Computed values

1. VFeCoGa (space group F-43m): PBEsol+SOC density of states within about 0.2 eV of the Fermi level 0.822 states/eV per atom, largest spin moment on one atom 0.547 μB, largest orbital moment on one atom, in size 0.006 μB
2. rhombohedral Sc4RhCu2Pb (space group R-3m, rhombohedral): DFT-r2SCAN density of states within about 0.2 eV of the Fermi level 0.643 states/eV per atom
3. trigonal Ir3AgCu2 (space group P3m1, trigonal), (10-10) biaxial strain, ε = +0.5%: r2SCAN-L density of states within about 0.2 eV of the Fermi level 0.841 states/eV per atom
4. Pt2FeSi (space group Fmmm): DFT-r2SCAN density of states within about 0.2 eV of the Fermi level 0.378 states/eV per atom, spin polarisation near the Fermi level -27.13 %, largest spin moment on one atom 2.843 μB
5. tetragonal Co4PtAl5 (space group P4/mmm, tetragonal): DFT (LDA) density of states within about 0.2 eV of the Fermi level 0.362 states/eV per atom
6. monoclinic FePd2Ni (space group P2/m, monoclinic), pressure: 12 GPa: r2SCAN+SOC density of states within about 0.2 eV of the Fermi level 0.722 states/eV per atom, largest spin moment on one atom 3.225 μB, largest orbital moment on one atom, in size 0.048 μB
7. Ti2Cu2WRu3 (space group P4mm): r2SCAN+SOC density of states within about 0.2 eV of the Fermi level 0.627 states/eV per atom
8. orthorhombic Zr3V3Ir2 (space group Pmm2, orthorhombic): r2SCAN+SOC density of states within about 0.2 eV of the Fermi level 0.935 states/eV per atom
9. Ta4N5 (space group I4/m): MS1 density of states within about 0.2 eV of the Fermi level 0.169 states/eV per atom
10. rhombohedral GeIn2Te4 (space group R-3m, rhombohedral), same cell size and shape as GeBi2Te4: r2SCAN+rVV10 density of states within about 0.2 eV of the Fermi level 0.187 states/eV per atom
11. rhombohedral NbS2 (space group R-3m, rhombohedral), uniaxial ε_[11-20] = -3%, ε⊥ = 0: HSE06+D3(BJ) density of states within about 0.2 eV of the Fermi level 0.423 states/eV per atom, mean Fermi velocity 6.007 10⁵ m/s, energy relative to the unstrained cell 10.63 meV/atom, uniaxial stress, positive in tension -6.301 GPa
12. rhombohedral GeSb2Se2Te2 (space group R-3m, rhombohedral), pressure: 2 GPa: DFT-PBEsol density of states within about 0.2 eV of the Fermi level 0.432 states/eV per atom
13. trigonal MgLaNi2Al2 (space group P-3m1, trigonal), same cell size and shape as MgLaNi2Ga2: DFT-HSE06 density of states within about 0.2 eV of the Fermi level 0.440 states/eV per atom
14. orthorhombic Ti2BiSb3 (space group Fmm2, orthorhombic), (001) biaxial strain, ε = -0.5%: DFT-PBEsol density of states within about 0.2 eV of the Fermi level 0.370 states/eV per atom, energy relative to the unstrained cell 0.724 meV/atom, mean in-plane stress, positive in tension -0.958 GPa
15. monoclinic Ta2Nb7 (space group C2/m, monoclinic): DFT-r2SCAN density of states within about 0.2 eV of the Fermi level 1.382 states/eV per atom
16. orthorhombic Au2HgSnS2Te2 (space group Fmm2, orthorhombic): SCAN+rVV10 density of states within about 0.2 eV of the Fermi level 0.144 states/eV per atom